DFT results

BiIn2IrO8 (Cmmm, orthorhombic) was studied in r2SCAN and PBEsol+U, where its frequency ω of the strongest infrared-active mode equals 552 cm-1, its integrated IR intensity (strongest peak) equals 2930 km/mol, its total integrated IR intensity equals 10757 km/mol and its wavenumber of the highest-lying longitudinal polar phonon equals 675 cm-1. Ga4GeSb2Te (I-42m, tetragonal) was studied in r2SCAN+rVV10 and r2SCAN, where its elastic tensor component C11 equals 87.0 GPa, its elastic tensor component C12 equals 40.0 GPa, its elastic tensor component C13 equals 39.5 GPa, its elastic tensor component C33 equals 88.4 GPa, its elastic tensor component C44 equals 43.2 GPa and its elastic tensor component C66 equals 43.2 GPa. CaMnOS (Cmc21) (at 300 K) was studied in DFT-r2SCAN, where its frequency at which the normalised accumulated lattice thermal conductivity reaches 50% equals 61 cm-1 and its frequency at which the normalised accumulated lattice thermal conductivity reaches 90% equals 179 cm-1. Within DFT-r2SCAN, ordered Ga0.25Al0.75P (P-43m, cubic) (remark: signs depend on the cell's orientation) is found to have a piezoelectric charge coefficient d14 of -0.5 pC/N. Within r2SCAN+U, Sr3CoInO6 (R-3c, rhombohedral) (at 600 kelvin) is found to have a κ_lat (a axis) of 2.9 W m⁻¹ K⁻¹, a lattice thermal conductivity along the b axis of 2.9 W m⁻¹ K⁻¹ and a κ_lat (c axis) of 4.7 W m⁻¹ K⁻¹. N-type carriers in NaAsS2 (P2_1/c, monoclinic) was studied in r2SCAN + SOC, where its Seebeck coefficient (1e+18 cm⁻³ doping, 300 K) equals -486 uV/K, its Seebeck coefficient (1e+19 cm⁻³ doping, 300 K) equals -291 uV/K, its Seebeck coefficient (1e+20 cm⁻³ doping, 300 K) equals -125 uV/K and its Seebeck coefficient (1e+21 cm⁻³ doping, 300 K) equals -29 uV/K. Within HSE06 + SOC, hole carriers in RuMo2Se4 (P-1, triclinic) is found to have a peak relaxation-time-normalized power factor at 300 K with S at least 100 μV K⁻¹ in absolute value of 3.6 ×10¹⁰ W/(m K² s) and a peak relaxation-time-normalized power factor at 600 K with S at least 100 μV K⁻¹ in absolute value of 12 ×10¹⁰ W/(m K² s). Sr2CoTiO6 (Fm-3m, cubic) was studied in r2SCAN+U and HSE06, where its frequency ω of the strongest infrared-active mode equals 238 cm-1, its integrated IR intensity (strongest peak) equals 13434 km/mol, its total integrated IR intensity equals 21438 km/mol and its wavenumber of the highest-lying longitudinal polar phonon equals 780 cm-1. Within DFT-r2SCAN, Ca2Pt3O8 (R-3m, rhombohedral) (at 600 kelvin) is found to have a size of cubic forces relative to harmonic forces in per cent for classical thermal motion of 19, a 4ph percentage of the scattering rate of heat-carrying modes of 6 and an off-diagonal contribution to lattice thermal conductivity in percent of 3. Within r2SCAN + SOC, n-type carriers in K2AuP (Cmcm, orthorhombic) (remark: The undoped crystal's own electrons and holes change the coefficient by 10 μV/K or more up to 10¹⁸ per cm³ at 900 K, and the second set's often at heavier doping and lower temperature too. Those values hang on the gap, and on giving electrons and holes the same relaxation time. r2SCAN usually makes a gap too narrow. HSE06 gives these bands a gap of 1.41 eV) is found to have a Seebeck coefficient (1e+18 cm⁻³ doping, 900 K) of -534 uV/K, a Seebeck coefficient (1e+19 cm⁻³ doping, 900 K) of -353 uV/K, a Seebeck coefficient (1e+20 cm⁻³ doping, 900 K) of -178 uV/K and a Seebeck coefficient (1e+21 cm⁻³ doping, 900 K) of -73 uV/K. Within DFT-r2SCAN, BaLaRhO4 (I4mm, tetragonal) (remark: has imaginary modes; may be too low, without LO-TO splitting) is found to have a highest lattice vibrational frequency of 696 cm-1. ErAgW2O8 (C2/m) (at 600 K) was studied in DFT-r2SCAN, where its frequency at 50% cumulative lattice thermal conductivity for 100 nm grains equals 74 cm-1 and its frequency at 90% cumulative lattice thermal conductivity for 100 nm grains equals 690 cm-1. Ca2SiS4 (Pnma) was studied in DFT-r2SCAN, where its vibrational Helmholtz free energy at 50 K equals 45 meV per atom, its vibrational Helmholtz free energy at 100 K equals 42 meV per atom, its vibrational Helmholtz free energy at 200 K equals 28 meV per atom, its vibrational Helmholtz free energy at 298 K equals 5 meV per atom, its vibrational Helmholtz free energy at 600 K equals -107 meV per atom and its vibrational Helmholtz free energy at 1000 K equals -314 meV per atom. T2-MgAl2C2 was studied in DFT-r2SCAN, where its ion-clamped dielectric constant equals 7.27, its lattice contribution to the permittivity ε_latt equals 12.9, its index of refraction (n) equals 2.70, its double refraction equals 0.189, its normal-incidence reflectivity from ε_∞ equals 0.211 and its electronic polarizability α_e equals 9.20 Å³ per formula unit. Ag2In2SiSe6 (Cc, monoclinic) was studied in r2SCAN+rVV10 and r2SCAN (remark: signs depend on the cell's orientation), where its piezoelectric charge coefficient d31 equals -0.8 pC/N, its piezoelectric charge coefficient d32 equals 5.7 pC/N, its piezoelectric charge coefficient d33 equals -7.3 pC/N and its piezoelectric charge coefficient d35 equals -7.3 pC/N. FeSO4·2H2O (Pccn, orthorhombic) was studied in r2SCAN+U (remark: has imaginary modes), where its maximum imaginary frequency in the phonon spectrum (given as negative) equals -214 cm-1, its highest lattice vibrational frequency equals 3776 cm-1 and its highest zone-center longitudinal optical phonon frequency equals 3776 cm-1.